Task: estimate the r2SCAN result for Sc₃Ag₄Ge₄ in Immm, No. 71.
Answer: electrons per atom (filled shells, Sc 3d) 1.8, band centre from the Fermi level (filled shells, Sc 3d) -1.97 eV, electrons per atom (filled shells, Ag 4d) 9.7, band centre from the Fermi level (filled shells, Ag 4d) -5.71 eV, electrons per atom (filled shells, Ge 4s) 1.5 and band centre from the Fermi level (filled shells, Ge 4s) -9.16 eV

Q: What does r2SCAN give for NiPtP in Pmn2₁, No. 31?
A: The mean interband ε2 from 800 to 2500 nm is 46.

Task: estimate the r2SCAN result for K₃FeSe₃ in P2₁/c, No. 14.
Answer: mean spins with what they induce (Fe) 4.67 μB

Q: What does r2SCAN+rVV10 give for C₂₀H₁₅BrO₃S in P2₁, No. 4?
A: The formation energy is -0.10 eV per atom.

Task: estimate the r2SCAN+U result for KV₆O₁₁ in P2₁, No. 4.
Answer: energy above hull 10 meV/atom and density 4.52 g/cm³

Q: What does r2SCAN give for Gd2VO4(PO4) in I-4m2?
A: The energy above hull is 6 meV/atom, the cohesive energy is 6.48 eV/atom and the density is 5.53 g/cm³.

Q: What does HSE06 give for CsNdP4O12 in P21/c (remark: 4f levels left out)?
A: The calculated least direct gap is 7.55 eV.

Task: estimate the r2SCAN result for YHfAg₄ in P4/mmm, No. 123.
Answer: resistivity times mean free path along worst axis 69.4 ×10⁻¹⁶ Ω m²

Q: What does r2SCAN give for beta-TiFeH in Pmma, No. 51?
A: The formation energy is -0.26 eV per atom.

Task: estimate the r2SCAN+rVV10 result for Rb₂TmYS₄ in P2/m, No. 10.
Answer: volume 26.5 Å³ per atom

Q: What does r2SCAN give for Ba₈PdPt₂Au in P2/m, No. 10?
A: The nearest neighbours (Ba–Pt) is 3.15 Å, the nearest neighbours (Ba–Pd) is 3.18 Å and the nearest neighbours (Ba–Au) is 3.27 Å.

Q: What does r2SCAN+rVV10 give for BaLaAgSe₃ in Cmcm, No. 63?
A: The elastic constant (C44) is 6.3 GPa, the elastic constant (C55) is 25.7 GPa and the elastic constant (C66) is 35.0 GPa.

Q: What does r2SCAN+rVV10 give for C₅H₁₃ClN₂O₂S in P2₁/m, No. 11?
A: The electron mass (at 5° from c) is 0.78 m_e, the electron mass (along b) is 0.98 m_e and the electron mass (at 5° from the normal to the bc plane) is 2.0 m_e.

Task: estimate the r2SCAN result for Mg₄Ir₇Sb₆ in Im-3m, No. 229.
Answer: interband ε2 (3 eV) 17 and interband ε2 (5 eV) 9.9

Q: What does r2SCAN+U give for NaMoF₄ in P2₁/c, No. 14?
A: The distance to the next valence band of its spin is 0.04 eV.

Q: What does r2SCAN give for SrLaPt in P4/mmm, No. 123?
A: The reflectance (450 nm) is 31 %, the reflectance (550 nm) is 64 %, the reflectance (633 nm) is 61 % and the reflectance (650 nm) is 60 %.

Task: estimate the r2SCAN result for Nd₂MoC₂ in P4₂/mnm, No. 136.
Answer: mean Bader charge (Nd) 1.31 e, mean Bader charge (Mo) 0.80 e and mean Bader charge (C) -1.72 e

Task: estimate the r2SCAN+rVV10 result for Pb9As4S15 in R3m.
Answer: mean Bader basin volume (Pb) 24.8 Å³, mean Bader basin volume (As) 20.9 Å³ and mean Bader basin volume (S) 27.0 Å³

Task: estimate the r2SCAN result for monoclinic GaAlO3 in C2/m.
Answer: shear modulus 95.5 GPa, Young's modulus 246 GPa, Poisson ratio 0.29, density 4.89 g/cm³, hydrostatic bulk modulus 192 GPa and universal anisotropy index 0.92

Q: What does r2SCAN give for Ca2Au4InAl3 in P-4m2?
A: The quadrupole coupling size (In) is 49.8 MHz and the highest NQR line (In) is 8.30 MHz.

Q: What does r2SCAN+rVV10 give for C₉H₅CrNO₄ in P2₁/c, No. 14?
A: The mean Bader charge (N) is -1.33 e, the mean Bader charge (H) is 0.10 e, the mean Bader charge (Cr) is 1.40 e, the mean Bader charge (C) is 0.48 e and the mean Bader charge (O) is -1.21 e.

Task: estimate the r2SCAN result for Y2Pd12Sn7 in P-3.
Answer: nearest neighbours (Pd–Sn) 2.64 Å and nearest neighbours (Y–Sn) 3.26 Å

Task: estimate the r2SCAN+rVV10 result for CrC3N3H6S6 in R-3.
Answer: mean electron effective mass 2.20 electron masses

Task: estimate the r2SCAN+rVV10 shifted to the HSE06 gap result for ordered Rb₁.₅Na₀.₅Se in Ibam, No. 72.
Answer: calculated onset above band gap 0.16 eV, onset of direct absorption at 10 per μm 3.71 eV, direct absorption at 589 nm 0.00 per μm and efficiency of an ideal solar cell 0.5 μm thick by direct absorption 5.5 %